First-principles data

ScY2As2 in P4/mbm, no. 127; DFT (r2SCAN); Curie temperature 75 K
film of trigonal BiPO4(10-10) on orthorhombic InI(001); r2SCAN+rVV10; work of separation 0.58 J/m²; interface dipole 0.43 eV
Ti2GdO5 in Pbam, no. 55; DFT (r2SCAN); Curie Weiss temperature -8.6 K
diyttrium trisulfide (Y2S3) in Pnma, no. 62, p-type transport; HSE06 with spin–orbit coupling; Seebeck coefficient at 300 K (doping 1e+21 per cm³) 30 μV/K
interface between Ca2In and GaN(0001); DFT (r2SCAN); interface energy 0.56 J/m²
rhombohedral dibismuth tritelluride in R-3m, no. 166; r2SCAN with spin–orbit coupling (remark: The undoped crystal's own electrons and holes change the coefficient by 10 μV/K or more up to 10¹⁹ per cm³ at 300 K, up to 10²⁰ at 600 K and up to 10²⁰ at 900 K, and the second set's often at heavier doping and lower temperature too. Those values hang on the gap, and on giving electrons and holes the same relaxation time. r2SCAN usually makes a gap too narrow. HSE06 gives these bands a gap of 0.09 eV); undoped Seebeck coefficient (900 K) 13 μV/K
α-quartz silicon(IV) oxide, N_O–V_O center; hybrid DFT (HSE06) (remark: N_O–v_O(+2) is lower with its parts further apart; a lower state of N_O–v_O(+2) may be missing; N_O–v_O(+2) may not be converged; shallow levels aren't counted); highest stable charge 2 e
HfAg3F7 in Cm, no. 8, H_i center; r2SCAN with HSE06 band edges (remark: further charges may be stable); transition level below conduction band (+1/-1) 0.85 eV
Zn2AgF5 in Cmcm, no. 63; r2SCAN with spin–orbit coupling; undoped Seebeck coefficient (900 K) -842 μV/K
Ag2In2SnS6 in C2/m; DFT (r2SCAN); calculated least direct gap slope with log volume 13.2 eV
PrTeCl in P4/nmm, holes; hybrid DFT (HSE06); Seebeck coefficient at 600 K (doping 1e+21 per cm³) 67 μV/K
CsCa(N3)3·H2O in P-1, no. 2, p-type transport; HSE06 with spin–orbit coupling (remark: The holes are so heavy that they may hop rather than move in bands, which the calculation assumes); highest power factor over relaxation time (600 K) 7.4 ×10¹⁰ W/(m K² s); highest power factor over relaxation time (900 K) 8.8 ×10¹⁰ W/(m K² s)
HgCdO2 in R-3m, Ni on Cd's site, in equilibrium with the phases into which the crystal would decompose; r2SCAN with HSE06 band edges; formation energy with Fermi level in mid gap 0.47 eV
IrNi6V in Amm2, no. 38; r2SCAN with spin–orbit coupling; orbital moments (spins along c, Ir) 0.076 μB; orbital moments (spins along b, V) -0.015 μB; orbital moments (spins along b, Ir) 0.056 μB
AgSrAs in P63/mmc, no. 194; HSE06 with spin–orbit coupling; undoped Seebeck coefficient (a, 300 K) -268 μV/K; undoped Seebeck coefficient (a, 600 K) -158 μV/K; undoped Seebeck coefficient (a, 900 K) -86 μV/K; undoped Seebeck coefficient (c, 300 K) -364 μV/K; undoped Seebeck coefficient (c, 600 K) -188 μV/K; undoped Seebeck coefficient (c, 900 K) -122 μV/K
Ni5Ir2Zn in Fmm2; DFT (r2SCAN); field gradient Vzz (Ir) -4.22 ×10²¹ V/m²; field gradient's asymmetry (Ir) 0.32; quadrupole coupling size (Ir) 83.3 MHz; highest NQR line (Ir) 42.3 MHz
AgBa2SbO6 in I4/m, no. 87, p-type transport; HSE06 with spin–orbit coupling; Seebeck coefficient at 300 K (doping 1e+18 per cm³) 708 μV/K; Seebeck coefficient at 300 K (doping 1e+19 per cm³) 510 μV/K; Seebeck coefficient at 300 K (doping 1e+20 per cm³) 320 μV/K; Seebeck coefficient at 300 K (doping 1e+21 per cm³) 165 μV/K
AuK4OCl in Cmcm, no. 63; r2SCAN+rVV10; field gradient Vzz (Au) 0.59 ×10²¹ V/m²; field gradient's asymmetry (Au) 0.61; quadrupole coupling size (Au) 7.80 MHz; highest NQR line (Au) 4.14 MHz
GeO2 in Ama2; DFT (r2SCAN); rms displacement at 298 K (Ge, a) 0.094 Å; rms displacement at 298 K (Ge, b) 0.095 Å; rms displacement at 298 K (Ge, c) 0.098 Å; rms displacement at 298 K (O, a) 0.127 Å; rms displacement at 298 K (O, b) 0.130 Å; rms displacement at 298 K (O, c) 0.123 Å
LaBi3S6 in P21/m; HSE06 with spin–orbit coupling; undoped conductivity over relaxation time (best conducting, 600 K) 2.3e-05 ×10¹⁸ per Ω m s; undoped conductivity over relaxation time (second, 600 K) 2.2e-05 ×10¹⁸ per Ω m s; undoped conductivity over relaxation time (third, 600 K) 1.6e-05 ×10¹⁸ per Ω m s
V3Na2SeS6 in Amm2, no. 38; DFT (r2SCAN); net moment 0.00 μB per atom
CaYPt in C2/m; DFT (r2SCAN); field gradient Vzz (Pt) 18.5 ×10²¹ V/m²; field gradient's asymmetry (Pt) 0.62
KAuCl4 in P21/c, electrons; HSE06 with spin–orbit coupling; Seebeck coefficient at 300 K (doping 1e+21 per cm³) -51 μV/K
diarsenic triselenide (As2Se3) in P-3m1, no. 164; r2SCAN with spin–orbit coupling (remark: The undoped crystal's own electrons and holes change the coefficient by 10 μV/K or more up to 10¹⁸ per cm³ at 600 K and up to 10¹⁹ at 900 K, and the second set's often at heavier doping and lower temperature too. Those values, of which some even have their sign reversed, hang on the gap, and on giving electrons and holes the same relaxation time. r2SCAN usually makes a gap too narrow. HSE06 gives these bands a gap of 0.83 eV); undoped carriers of each sign (300 K) 1.2e+14 per cm³